PBEsol run on ordered Zn₀.₅Cd₀.₅O in P4/mmm, No. 123, pressurized to 6 GPa finished: length of lattice vector a = 3.168 Å, length of lattice vector c = 4.468 Å, density ρ = 7.767 g/cm3, average distance from each atom to its closest neighbor = 2.234 Å, minimum first-shell distance around O = 2.234 Å, distance from oxygen to the furthest atom in its first coordination sphere = 2.240 Å
PBEsol run on hcp thallium finished: length of lattice vector a = 3.493 Å, length of lattice vector c = 5.423 Å, density ρ = 11.84 g/cm3, average distance from each atom to its closest neighbor = 3.379 Å, closest interatomic contact involving thallium = 3.379 Å [measured: a = 3.456, c = 5.53 Å (hcp, 291 K, X-ray diffraction), density = 11.85 g/cm³ (α, hexagonal, 293 K)]
PBE+U run on BaEu₂SiO₅ in I4/mcm, No. 140 finished: length of lattice vector a = 7.049 Å, length of lattice vector c = 11.07 Å
PBE run on InGaAsBi in Pmm2, No. 25, biaxially strained by +2.4% in the (100) plane finished: length of lattice vector a = 4.309 Å, unit-cell edge length b = 4.581 Å, length of lattice vector c = 6.536 Å, density ρ = 6.029 g/cm3, average distance from each atom to its closest neighbor = 2.676 Å, minimum first-shell distance around As = 2.579 Å
PBE run on ordered Mn₃Al₀.₅Ga₀.₅C in Fm3̄m, No. 225, uniaxial strain ∥ [111]: +0.8% finished: length of lattice vector a = 7.632 Å, density ρ = 6.730 g/cm3, average distance from each atom to its closest neighbor = 2.064 Å, minimum first-shell distance around Al = 2.689 Å, distance from aluminum to the furthest atom in its first coordination sphere = 2.707 Å, average Poisson strain = -0.230 %
PBE+U run on Cs2Ru2Fe2O7 in P-1 finished: length of lattice vector a = 5.949 Å, unit-cell edge length b = 5.950 Å, length of lattice vector c = 10.10 Å
rev-vdW-DF2 run on WReS₄ in P6̄m2, No. 187 finished: length of lattice vector a = 3.182 Å, length of lattice vector c = 12.21 Å, density ρ = 7.730 g/cm3, average distance from each atom to its closest neighbor = 2.411 Å
PBE run on LaCoAl₂ in Cmmm, No. 65 finished: length of lattice vector a = 4.269 Å, unit-cell edge length b = 18.03 Å, length of lattice vector c = 4.230 Å, density ρ = 5.136 g/cm3, average distance from each atom to its closest neighbor = 2.653 Å, minimum first-shell distance around Al = 2.458 Å
PBE+U run on AgCuCr₃O₇ in Fmmm, No. 69 finished: length of lattice vector a = 5.736 Å, unit-cell edge length b = 11.21 Å, length of lattice vector c = 16.50 Å
PBEsol run on TiO₂ (titanium dioxide) in P4₂/nmc, No. 137, pressurized to 4 GPa finished: length of lattice vector a = 3.351 Å, length of lattice vector c = 5.043 Å, density ρ = 4.684 g/cm3, average distance from each atom to its closest neighbor = 1.889 Å [measured: TiO2 (rutile, P42/mnm) at ambient pressure: density = 4.26 g/cm³ (specific gravity)]
PBE run on Lu₄TiO₄Se₄ in C2/m, No. 12 finished: length of lattice vector a = 15.40 Å, unit-cell edge length b = 3.637 Å, length of lattice vector c = 9.484 Å, density ρ = 7.975 g/cm3, average distance from each atom to its closest neighbor = 2.298 Å, lattice angle β of the conventional cell = 117.9 degrees
PBE run on ZrCrP in Pnma, No. 62 finished: length of lattice vector a = 6.405 Å, unit-cell edge length b = 3.704 Å, length of lattice vector c = 7.580 Å
PBE run on ordered Sn₀.₁₂₅Si₀.₈₇₅C in R3m, No. 160 finished: length of lattice vector a = 3.156 Å, length of lattice vector c = 62.23 Å, density ρ = 3.818 g/cm3, average distance from each atom to its closest neighbor = 1.903 Å, minimum first-shell distance around Sn = 2.057 Å, distance from tin to the furthest atom in its first coordination sphere = 2.212 Å
PBE run on ordered ZnSn₀.₅Ge₀.₅O₃ in R3, No. 146, biaxially strained by -1.5% in the (0001) plane finished: length of lattice vector a = 5.144 Å, length of lattice vector c = 13.95 Å, density ρ = 6.516 g/cm3, average distance from each atom to its closest neighbor = 1.954 Å, minimum first-shell distance around Zn = 1.989 Å, distance from zinc to the furthest atom in its first coordination sphere = 2.006 Å
PBEsol run on ordered Sc₀.₅Ga₀.₅N in P3̄m1, No. 164 finished: length of lattice vector a = 3.089 Å, length of lattice vector c = 14.99 Å, density ρ = 5.741 g/cm3, average distance from each atom to its closest neighbor = 2.169 Å
PBEsol run on Ti₃MoAl₈ in Imm2, No. 44, biaxially strained by +3% in the (001) plane finished: length of lattice vector a = 4.018 Å, unit-cell edge length b = 4.041 Å, length of lattice vector c = 23.49 Å, density ρ = 3.965 g/cm3, average distance from each atom to its closest neighbor = 2.707 Å, minimum first-shell distance around Ti = 2.733 Å
r2SCAN run on Ba3ZrTi2O9 in Pmm2, at 8 GPa finished: length of lattice vector a = 4.023 Å, unit-cell edge length b = 11.96 Å, length of lattice vector c = 4.060 Å, density ρ = 6.315 g/cm3, average distance from each atom to its closest neighbor = 2.111 Å, minimum first-shell distance around Zr = 2.012 Å
PBE run on LuMnPb4 in P2/m finished: length of lattice vector a = 4.686 Å, unit-cell edge length b = 4.706 Å, length of lattice vector c = 15.11 Å, lattice angle β of the conventional cell = 98.70 degrees
PBE run on ordered Zr₀.₆Ti₀.₄N in C2/m, No. 12 finished: length of lattice vector a = 9.973 Å, unit-cell edge length b = 4.486 Å, length of lattice vector c = 7.060 Å, density ρ = 6.513 g/cm3, average distance from each atom to its closest neighbor = 2.187 Å, lattice angle β of the conventional cell = 134.8 degrees
r2SCAN run on ordered Hf₁.₅Ti₀.₅NbN₃ in C2/m, No. 12, uniaxial strain ∥ [001]: -1.5% finished: length of lattice vector a = 13.74 Å, unit-cell edge length b = 3.166 Å, length of lattice vector c = 6.192 Å, density ρ = 10.83 g/cm3, average distance from each atom to its closest neighbor = 2.186 Å, minimum first-shell distance around Hf = 2.155 Å
PBEsol run on Al3NO3 in R-3m, -1% uniaxial strain along [0001] finished: length of lattice vector a = 5.639 Å, length of lattice vector c = 13.86 Å, density ρ = 3.731 g/cm3, average distance from each atom to its closest neighbor = 1.849 Å, minimum first-shell distance around Al = 1.808 Å, distance from aluminum to the furthest atom in its first coordination sphere = 1.967 Å [measured: unstrained Al3NO3 (cubic, Fd-3m): density = 3.78 g/cm³ (calculated from lattice parameter)]
r2SCAN run on ordered SrZr₀.₅Ti₀.₅O₃ in I4/m, No. 87, uniaxial strain ∥ [001]: -1% finished: length of lattice vector a = 5.659 Å, length of lattice vector c = 8.023 Å, density ρ = 5.304 g/cm3, average distance from each atom to its closest neighbor = 2.100 Å, minimum first-shell distance around Ti = 1.946 Å, distance from titanium to the furthest atom in its first coordination sphere = 1.969 Å
PBEsol run on LaIr₃GeSi in P6̄m2, No. 187 finished: length of lattice vector a = 5.604 Å, length of lattice vector c = 3.744 Å, density ρ = 13.31 g/cm3, average distance from each atom to its closest neighbor = 2.592 Å
PBEsol run on CoNiSi in F4̄3m, No. 216 finished: length of lattice vector a = 5.291 Å, density ρ = 6.533 g/cm3, average distance from each atom to its closest neighbor = 2.291 Å